Computed values

Calculations on half-Heusler zirconium nickel stannide (ε_biax = +1% in the (001) plane) with PET-MAD-S 1.6 (machine-learned potential) yield a lowest zone-center optical phonon frequency (negative if imaginary) of 186.4 1/cm.